With CCSD(T)//PBE0-D3(BJ), we obtain for the gas-phase reaction SiEt(OMe)3 → SiEt(OMe)2 + OMe (remark: not checked against measurements) a bond dissociation enthalpy at 298 K of 515.7 kJ/mol.

With harmonic transition-state theory on optB88-vdW//rev-vdW-DF2, we obtain for the reaction TaCpN* → TaN* + (Cp)* on N-terminated ε-TaN(10-11) (remark: the same calculation in rev-vdW-DF2 missed its lab check on barriers) a log10 of the forward rate constant in s⁻¹ (200 °C) of -13.1, a log10 of the forward rate constant in s⁻¹ (300 °C) of -8.8, a log10 of the forward rate constant in s⁻¹ (400 °C) of -5.7 and a log10 of the backward rate constant in s⁻¹ (300 °C, per site at unit coverages) of -2.2.

Calculations on the SiF(CH3)2(OSiH3) + HF reaction yielding SiF2(CH3)2 + SiH3(OH) in water (pure water as a continuum only, non-dissociated solutes at 1 mol/L) with PBE0-D3(BJ)/SMD//B3LYP-D4 (remark: checked against only a few measurements; the continuum hydrates HF too weakly) yield a Gibbs energy of reaction at 25 °C of -29.9 kJ/mol.

With r2SCAN+rVV10, we obtain for a loss peak (mostly the O-H stretch of OH bonded to two Al; the lower in wavenumber of 2 such) in the infrared difference spectrum (after less before, reacting groups only, field normal to the surface, 20 cm-1 line width) of the step O-H* + HfI4 → O-HfI3* + HI on hydroxylated (0001) surface of α-Al2O3 at a bridging OH coverage of 15.3 nm⁻² (1.4 nm² supercell) (remark: not checked against measurements; the product may have lower forms) an infrared intensity lost (per cell, as that of one line of the same height) of 18 km/mol.

Calculations on the (0001) Shockley partial with b = 1/3⟨1-100⟩ and 90° character in InN (indium mononitride) (space group P63mc) (Burgers vector 1/3⟨1-100⟩, line along ⟨11-20⟩, glide plane (0001), core structure: glide set, with the double-period reconstruction, dipole array with cores 17 Å apart) with LAK on r2SCAN geometries (remark: the same calculation in r2SCAN missed its lab check; the cell has little or no gap, so it may not be converged; depends a little on where the elastic correction puts the line; the structures' cores lie at unlike spacings) yield a core energy above that of the lowest structure in r2SCAN (mean of the In and N cores) of 0.083 eV/Å.

With r2SCAN+rVV10, we obtain for a Pca2_1 HfO2 (001) slab in vacuum (2 cation layers) (spontaneous polarization along c, positive termination takes up 1 OH⁻ and negative termination 1 H⁺, both per 26 Å²) (remark: not checked against measurements) a mean bond length of O bound to 2 cations (at the polarization's positive face) of 1.98 Å, a mean Bader charge of O bound to 2 cations (at the polarization's positive face) of -1.27 e, a mean bond length of O bound to 4 cations (at the polarization's positive face) of 2.16 Å, a mean Bader charge of O bound to 4 cations (at the polarization's positive face) of -1.34 e, a mean bond length of OH bound to 2 cations (at the polarization's positive face) of 2.25 Å and a mean Bader charge of OH bound to 2 cations (at the polarization's positive face) of -0.70 e.

With scalar-relativistic MP2, we obtain for an isolated pair of neutral Be and Ag atoms (lowest electronic state found, relative to the separate atoms) (remark: not checked against measurements) an interaction energy (0.125 Å apart) of 8637.3 eV, an interaction energy (0.15 Å apart) of 6267.2 eV, an interaction energy (0.2 Å apart) of 3708.8 eV, an interaction energy (0.25 Å apart) of 2386.2 eV, an interaction energy (0.3 Å apart) of 1581.1 eV and an interaction energy (0.35 Å apart) of 1077.3 eV.

With rev-vdW-DF2, we obtain for the reaction 2 MoOCl4(g) + 7/2 SiH4(g) → MoSi2(s) + MoO2Cl2(g) + 3/2 SiCl4(g) + 7 H2(g) (remark: this method missed its lab check, putting depositions too far uphill) an electronic reaction energy of -5.46 eV, a reaction free energy with each gas at 1 bar (200 °C) of -7.55 eV, a reaction free energy with each gas at 1 bar (300 °C) of -7.93 eV and a reaction free energy with each gas at 1 bar (400 °C) of -8.34 eV.

Calculations on the aqueous conversion of [Pb(NH3)3(H2O)2]²⁺ (roughly square pyramidal, singlet) to [Pb(NH3)3(H2O)]²⁺ (seesaw, singlet) (reaction balanced with liquid water) with ωB97M-V/SMD//B3LYP-D4 with no outer waters (remark: not checked against measurements) yield a standard Gibbs energy change at 25 °C of -5.1 kJ/mol.

With DFT (r2SCAN), we obtain for Cl on Cu's site at the coherent twin boundary on (111) in Cu (space group Fm-3m) (remark: not checked against measurements) a segregation energy (on the site nearest the fault plane, negative if bound) of -0.051 eV and a segregation energy (on the lowest site near the fault, negative if bound) of -0.062 eV.

Calculations on the reaction O-H* + O-W(NtBu)2(NMe2)* → (O)2W(NtBu)2* + HNMe2 (later ligand exchange; following O-H* + W(NtBu)2(NMe2)2 → O-W(NtBu)2(NMe2)* + HNMe2; the grafted W is bonded to one O and one OH of the surface) on amorphous InGaZnO4 with 6.9 OH groups per square nanometer (surface cell area 1.16 nm²) with HSE06-D3(BJ)//r2SCAN+rVV10 (remark: not checked against measurements; includes a rearrangement after desorption; one patch of a glass that a learned potential made) yield a desorption energy of the gaseous product of -0.53 eV.

With DFT (PBEsol), we obtain for the Si-rich antiphase boundary on (1 1 1) with displacement vector 1/2[1 0 0] in fluorite NiSi2 (remark: not checked against measurements) an antiphase boundary energy (at the chemical potential of elemental Si) of 0.715 J/m².

Calculations on a slab model of the antipolar orthorhombic Pbca ZrO2 (011) surface (free-standing, 5 cation layers) (indexing cell: 10.1 × 5.3 × 5.1 Å, adsorbates: none) with one-shot HSE06 on r2SCAN+rVV10 orbitals and geometries (remark: not checked against measurements; the k-mesh can miss a band edge) yield an ionisation energy (mean of both faces) of 7.14 eV, an electron affinity (mean of both faces) of 1.91 eV and a theoretical band gap (counting any surface states) of 5.24 eV.

With DFT (r2SCAN), we obtain for an In atom (bonded to 5 O and 1 H; to 6 O without the defect; 2.21 Å from the defect) at an O vacancy holding two H (charge +2; as one H on metal and a hydroxyl; the missing O was bonded to 2 In and 2 Zn; nearest metals Zn at 1.9 Å, In at 2.0 Å, In at 2.3 Å, Zn at 3.0 Å and Zn at 3.5 Å) in amorphous In-Zn mixed oxide with a molar In-to-Zn ratio of 1:2 (remark: not checked against measurements; a learned potential made the glass; without the cell's charged background, about 0.2 eV higher per unit of positive charge; with the core hole its sign may differ) an initial-state In 1s binding-energy shift (relative to its element's mean in the defect-free film) of 0.39 eV and an initial-state In 1s binding-energy shift (relative to the same atom without the defect) of 0.52 eV.

Calculations on an isolated pair of neutral Cu and Ba atoms (lowest electronic state found, classical scattering by the repulsive part of the potential, by centre-of-mass energy) with scalar-relativistic LDA (remark: not checked against measurements) yield a momentum-transfer cross section (at 100 eV) of 4.32 Å², a momentum-transfer cross section (at 300 eV) of 2.78 Å², a momentum-transfer cross section (at 1000 eV) of 1.59 Å² and a momentum-transfer cross section (at 3000 eV) of 0.843 Å².

With PBEsol (partly with r2SCAN force constants) + T-matrix and Boltzmann transport, we obtain for a substitutional niobium atom in diamond cubic elemental silicon (space group Fd-3m) (1E20 defects/cm3 of charge +1, Nb relaxes away from the ideal site, phonon scattering by carriers not included) (remark: the same calculation in r2SCAN missed its lab check on dopants that give free carriers; from a small supercell, whose images affect the defect strongly) a lattice thermal conductivity at 300 K (with only the defect's mass change) of 75.1 W/(m K) and a lattice thermal conductivity at 300 K (with only the defect's force-constant change) of 70.2 W/(m K).

Calculations on the isolated neutral Ar–Te diatomic system (lowest electronic state located, positive if the negative end points away from Te) with scalar-relativistic r2SCAN yield a dipole moment (2 Å apart) of -3.34 D, a dipole moment (2.2 Å apart) of -2.90 D, a dipole moment (2.4 Å apart) of -2.45 D, a dipole moment (2.6 Å apart) of -1.55 D, a dipole moment (2.8 Å apart) of -1.11 D and a dipole moment (3 Å apart) of -0.77 D.

With B3LYP-D4/C-PCM, we obtain for the aqueous cleavage of the Si-N bond of Si(NHSiH3)3-NH2 (a cluster model of silicon nitride) by water (helped by H2PO4⁻) (3 further explicit waters, etchant at 1 mol/L, associative path) (remark: this method missed its lab check; ωB97M-V's Si-N barriers are far below those from measured etch rates) a Gibbs energy rise at 25 °C (between the two points that set ωB97M-V's barrier) of 55.1 kJ/mol.

Calculations on a parallel bilayer of WS2 on MoS2 in AbA BcB stacking (sites lettered from the bottom, anions in capitals, strained to a common lattice, doped by two symmetric gates, carriers at 300 K, atoms held fixed) with rev-vdW-DF2 (remark: not checked against measurements) yield a share of the carriers on layer 1 from the bottom with 3×10¹³ holes per cm² of 0.41, a share of the carriers on layer 2 from the bottom with 3×10¹³ holes per cm² of 0.59, a share of the carriers on layer 1 from the bottom with 1×10¹³ holes per cm² of 0.40, a share of the carriers on layer 2 from the bottom with 1×10¹³ holes per cm² of 0.60, a share of the carriers on layer 1 from the bottom with 0.3×10¹³ holes per cm² of 0.39 and a share of the carriers on layer 2 from the bottom with 0.3×10¹³ holes per cm² of 0.61.

With DFT (r2SCAN), we obtain for an aluminum atom occupying an indium lattice site paired with an interstitial hydrogen atom in bixbyite indium sesquioxide (charge +1, C1 symmetry, atom: the defect's Al, with 6 O and 1 H as neighbours) an on-site force constant (stiffest axis, with all other atoms held) of 16.2 eV/Å², an on-site force constant (middle axis, with all other atoms held) of 14.0 eV/Å² and an on-site force constant (softest axis, with all other atoms held) of 10.3 eV/Å².

Calculations on the formation of NH2* and adsorbed atomic carbon from CNH2* on Ru/Si-terminated RuSi(110) (structure type CsCl) with harmonic transition-state theory on r2SCAN+rVV10//rev-vdW-DF2 (remark: the same calculation in rev-vdW-DF2 missed its lab check on barriers; the surface itself rearranges) yield a log10 of the forward rate constant in s⁻¹ (200 °C) of -1.7, a log10 of the forward rate constant in s⁻¹ (300 °C) of 0.9 and a log10 of the forward rate constant in s⁻¹ (400 °C) of 2.8.

Calculations on CCCC* + C2* formation from open-chain C6* on the Rh(111) slab (chain-C6: a chain of bare carbon atoms) with harmonic transition-state theory on RPBE//rev-vdW-DF2 yield a log10 of the forward rate constant in s⁻¹ (200 °C) of -4.8, a log10 of the forward rate constant in s⁻¹ (300 °C) of -1.8, a log10 of the forward rate constant in s⁻¹ (400 °C) of 0.3 and a log10 of the backward rate constant in s⁻¹ (300 °C, per site at unit coverages) of 1.7.

Calculations on the initial uptake of bis(ethylcyclopentadienyl)ruthenium after the inhibitor bis(dimethylamino)dimethylsilane (100 Pa; a full layer wherever it stays) on uncovered W(110) compared with a SiOCH surrogate, methylated amorphous SiO2 carrying 2.8 Si-bound CH3 and 1.4 OH per nm² (precursor gas at 10 Pa) with transition-state theory on optB88-vdW//r2SCAN+rVV10 (no better than guessing on published processes) (remark: r2SCAN+rVV10 missed its lab check on sticking probabilities; first steps on ideal surfaces, not a film's selectivity; one patch of a glass that a learned potential made; the slab may have a lower form; this approach missed its lab check on selectivity; uptake on SiOCH may be too high; uptake on W(110) may be too high) yield a log10 of the uptake rate on W(110) over that on SiOCH (150 °C) of 12.4, a log10 of the uptake rate on W(110) over that on SiOCH (250 °C) of 8.9 and a log10 of the uptake rate on W(110) over that on SiOCH (350 °C) of 6.6.

With B2GP-PLYP-D3(BJ)//ωB97X-D3(BJ), we obtain for the gas-phase dissociative ionization e⁻ + Ga(O)Me → GaMe + O⁺ + 2 e⁻ (remark: not checked against measurements) a thermochemical threshold energy at 0 K of 18.13 eV.